With GGA-PBE, we obtain for PdAu (112̄0) (space group R3̄m) (film thickness 5.7 Å) a WF of 5.14 eV.

Calculations on zinc-blende AlP (110) (film thickness 11.7 Å) with HSE06@PBE yield an E_vac − E_VBM of 6.20 eV.